Simulation summary

compound; space group; case; functional; result
AgTlVF6 (silver thallium vanadium fluoride); F-43m; -; r2SCAN meta-GGA; "DOS near EF (about ±0.4 eV) 0.467 states/eV per atom; spin polarisation near the Fermi level 100 %; maximum local spin moment 1.021 Bohr magnetons"
Ti2GaC MAX phase; P6_3/mmc; bromine dopant on a carbon site, 1 of 8 replaced; r²SCAN+SOC; DOS near EF (about ±0.4 eV) 0.425 states/eV per atom
CoB; Pnma; -; DFT (PBEsol); DOS near EF (about ±0.4 eV) 0.387 states/eV per atom
La-Ag-Zn compound La4AgZn3; P4/mmm; scandium dopant on a lanthanum site (next to 4 Ag, 6 La and 4 Zn), 1 of 16 replaced; HSE06 hybrid DFT; DOS near EF (about ±0.4 eV) 0.779 states/eV per atom
Rh-Al-Cu compound RhAl2Cu2; P4/m; -; HSE06 hybrid DFT; DOS near EF (about ±0.4 eV) 0.235 states/eV per atom
Zr-Ta-Ga compound ZrTa3Ga2; Fmm2; hafnium dopant on a tantalum site (next to 4 Ga, 8 Ta and 3 Zr), 1 of 18 replaced; DFT (PBEsol); DOS near EF (about ±0.4 eV) 0.476 states/eV per atom
Y3PtAl3Ge2 (yttrium platinum aluminum germanide); P-62m; neutral aluminum on the germanium site, 27 atoms per supercell; HSE06 hybrid DFT; DOS near EF (about ±0.4 eV) 0.314 states/eV per atom
ZrReSe4 (zirconium rhenium selenide); P-1; neutral interstitial selenium, 36 atoms per supercell; rVV10; DOS near EF (about ±0.4 eV) 0.447 states/eV per atom
Au-Ag compound Au2Ag; Cmcm; -; HSE12; DOS near EF (about ±0.4 eV) 0.215 states/eV per atom
Sr3CoZnO6 (strontium cobalt zinc oxide); R-3c; -; DFT (PBEsol); "DOS near EF (about ±0.4 eV) 0.348 states/eV per atom; spin polarisation near the Fermi level -78.98 %; maximum local spin moment 0.725 Bohr magnetons"
KLaFe2O6 (potassium lanthanum iron oxide); P4/mmm; manganese dopant on an iron site, 1 of 8 replaced; DFT (PBEsol); "DOS near EF (about ±0.4 eV) 0.325 states/eV per atom; spin polarisation near the Fermi level -19.90 %; net spin magnetization integrated over the cell 25.56 Bohr magnetons; maximum local spin moment 2.578 Bohr magnetons"
Ta-Co compound TaCo2; Fd-3m; arsenic dopant on a cobalt site, 1 of 16 replaced; HSE06 hybrid DFT; "DOS near EF (about ±0.4 eV) 0.487 states/eV per atom; spin polarisation near the Fermi level 29.47 %; net spin magnetization integrated over the cell 31.95 Bohr magnetons; maximum local spin moment 2.190 Bohr magnetons"
Au5Ag2In6Sb2 (gold silver indium antimonide); P1; tin dopant on an indium site (site 4 of 6), 1 of 12 replaced; r2SCAN meta-GGA; DOS near EF (about ±0.4 eV) 0.307 states/eV per atom
Sr-Pt-Ni-Al compound Sr2Pt3NiAl4; C222; -; rev-vdW-DF2; DOS near EF (about ±0.4 eV) 0.529 states/eV per atom
ordered TiIrCoGa0.5Al0.5; P-4m2; neutral cobalt on the titanium site (site 1 of 2), 32 atoms per supercell; DFT (PBEsol); "DOS near EF (about ±0.4 eV) 0.551 states/eV per atom; spin polarisation near the Fermi level 20.07 %; net spin magnetization integrated over the cell 9.052 Bohr magnetons; maximum local spin moment 1.309 Bohr magnetons"
Fe-Co-Pt-Ni compound Fe2Co2PtNi; P3m1; neutral cobalt on the platinum site, 36 atoms per supercell; r²SCAN+rVV10; "DOS near EF (about ±0.4 eV) 0.600 states/eV per atom; spin polarisation near the Fermi level -58.15 %; net spin magnetization integrated over the cell 65.18 Bohr magnetons; maximum local spin moment 3.122 Bohr magnetons"